First-principles data

Compound & Space group & Case & Theory & Remark & Spin density integrated over the atom's Voronoi cell [electrons] \\
\hline
Si & - & Ca in an interstitial position ($\mathrm{Ca_{i}}$), charge +1, spin 1/2, about C3v symmetry, nucleus: Si with 4 Si at 2.34 to 2.49 Å and 1 Ca at 2.81 Å, 2.81 Å from the atom with the most spin, mean of 3 alike & r2SCAN on HSE06 geometries & probably depends on the cell's size & 0.022 \\
alpha-quartz SiO$_{2}$ & P3$_{2}$21, trigonal & vacant Si site (VSi), charge -1, spin 1/2, about C1 symmetry, nucleus: Si with 4 O at 1.61 to 1.64 Å, 1.64 Å from the atom with the most spin & PBEsol on HSE06 geometries & this charge is never the stable one & 0.000 \\